DFT results

[HISS] CoGa2Se4 (cobalt gallium selenide) in I-42m, +0.75% (001) biaxial strain: volume = 24.1 Å3/atom
[HSE06] intermetallic TaRh in Cmcm: volume = 16.0 Å3/atom
[HSE12] BaSrAg4S4 (barium strontium silver sulfide) in C2/m: harmonic average of the effective mass of holes over crystal directions = 0.451 m0, GH = 25.51 GPa, isotropic Young's modulus in the Voigt–Reuss–Hill (VRH) scheme = 66.36 GPa, max. Γ phonon freq. (computed cell) = 263.6 1/cm, excess enthalpy over a mechanical mixture of P-3m1 SrAg2S2 and P-3m1 BaAg2S2 = 5.935 meV per atom, polycrystalline Poisson's ratio ν (Hill average) = 0.301
[MACE-MPA-0 (machine-learned potential)] In3Al3N2As4 in P3m1: E_form = -0.21 eV/atom
[PBEsol] TaNb2SiC4 in P3m1: E_form = 0.08 eV/atom
[r2SCAN] intermetallic Nb4Mo in I4/m, +1% (001) biaxial strain: density of states within about 0.2 eV of the Fermi energy = 1.079 states/eV per atom, strain-induced change in total energy = 2.443 meV per atom, half-trace of the in-plane stress tensor (compression negative) = 2.593 GPa
[PBEsol] Hf2CN4 in P-3m1: harmonic average of the effective mass of holes over crystal directions = 1.346 m0, GH = 33.28 GPa, isotropic Young's modulus in the Voigt–Reuss–Hill (VRH) scheme = 94.07 GPa, elastic tensor component C11 = 239.1 GPa, elastic tensor component C12 = 168.5 GPa
[optB88-vdW] intermetallic ScTi in Pmma: density of states within about 0.4 eV of the Fermi energy = 1.487 states/eV per atom
[r2SCAN] intermetallic ZrAuGa2 in P4/mmm, under an applied pressure of 1.5 GPa: density of states within about 0.2 eV of the Fermi energy = 0.342 states/eV per atom, average electron speed at the Fermi level = 6.771 10⁵ m/s
[WC] ZrGeO4 in Cmmm: average electron effective mass = 0.36 m0
[PBEsol] InGa3S4Te2 in P1: bulk elastic modulus = 27 GPa
[r2SCAN+D4+SOC] KCaI2Br in P1: calculated min. direct gap = 4.588 eV
[r2SCAN+D3(BJ)] SrCaI4 (strontium calcium iodide) in P2/m, +1% (100) biaxial strain: volume = 43.6 Å3/atom
[r2SCAN-L] NiAgIn4 in P4/mmm: density of states within about 0.2 eV of the Fermi energy = 0.380 states/eV per atom
[HLE16] MgHgSe2 (magnesium mercury selenide) in P-4m2, +1.2% (001) biaxial strain: calculated min. direct gap = 1.554 eV
[PET-OMAD-S (machine-learned potential)] Ga5Al3P8 in R3m: bulk elastic modulus = 80 GPa
[HSE06] Ga5N2As3 in R3m: volume = 18.0 Å3/atom
[PBEsol] Nb2MnVPt4 in Cmmm: polycrystalline longitudinal elastic wave velocity vl = 5.292 km/s, transverse acoustic velocity vT in polycrystalline form = 2.928 km/s, Debye temperature (elastic) = 395.9 K
[HSE06] C3GeSi6 in R3m: E_form = 0.34 eV/atom
[PBEsol] pyrochlore Lu2Ti2O7, +1% strain applied along the [001] axis: volume = 11.3 Å3/atom
[PET-OMat-S (machine-learned potential)] Ti2V4CN5 in P3m1: wavenumber of the lowest-lying optical phonon at the Brillouin zone centre (negative if imaginary) = 106.9 1/cm
[PBEsol] Zr3TiPb2O4 in Amm2 (remark: doubtful): GH = 49.40 GPa, isotropic Young's modulus in the Voigt–Reuss–Hill (VRH) scheme = 128.5 GPa, max. Γ phonon freq. (computed cell) = 578.4 1/cm, excess enthalpy over a mechanical mixture of I4/mmm Zr2PbO2 and I4/mmm Ti2PbO2 = 9.956 meV per atom, polycrystalline Poisson's ratio ν (Hill average) = 0.300, polycrystalline longitudinal elastic wave velocity vl = 4.506 km/s
[PBEsol] Cd4HgSeTe4 in I-4, uniaxial strain ∥ [110]: +2.4%, transverse dimensions constant (remark: without LO-TO splitting): ω_max(Γ) = 167 1/cm
[HSE12s] Ag2GaBTe2Se2 in C2: calculated band gap = 1.83 eV
[PET-OMAD-S (machine-learned potential)] MgBeGe2P4 in I-4, +2% biaxial strain in the (110) plane, other dimensions held: strain-induced change in total energy = 8.644 meV per atom, half-trace of the in-plane stress tensor (compression negative) = 3.378 GPa
[HSE06] LuAlTa2O8 (lutetium aluminum tantalum oxide) in Imm2, fixed ScAlTa2O8 cell: mean NN distance = 1.942 Å, mean distance d_avg of the 6 nearest atoms from the Lu site = 2.134 Å
[LDA] Na2TlPSe4 in I-42m: wavenumber of the lowest-lying optical phonon at the Brillouin zone centre (negative if imaginary) = 10.01 1/cm, direction-averaged optical dielectric constant = 6.740, long-wavelength index of refraction (isotropic average) = 2.596, birefringence n∥ − n⊥ relative to the optic axis = 0.248
[HSE06+D3(BJ)] 3R-InSe, uniaxial strain ∥ [1-100]: +3%, transverse dimensions constant: calculated band gap = 0.91 eV [experiment: unstrained InSe (γ, R3m): band gap = 1.29 eV]
[r2SCAN] TiSiO4 in Pnc2: volume = 8.9 Å3/atom
[r2SCAN] InBiO4 in P2/c, +3% biaxial strain in the (001) plane: first-shell Bi bond distance (max.) = 2.221 Å, out-of-plane strain normal to (001) = -2.614 %
[PBEsol] SiSn in P6_3mc, under an applied pressure of 4 GPa: wavenumber of the lowest-lying optical phonon at the Brillouin zone centre (negative if imaginary) = 35.55 1/cm
[PBEsol] intermetallic MgLaZn2Ga in I-4m2: bulk elastic modulus = 67 GPa